First-principles data

Formula, Symmetry, System, Method, Energy relative to the unstrained cell [meV/atom], "Mean in-plane stress, positive in tension [GPa]"
C3N6Y2, #12, -4.5% (001) biaxial strain, PET-OMAD-S (machine-learned potential), 27.22, -8.373